Calculated properties

formula, symmetry, functional, volume [Å3/atom]
Y4GaSi3, Cm, r2SCAN, 22.3
tetragonal Ta₃Mo, #129, HSE06, 17.3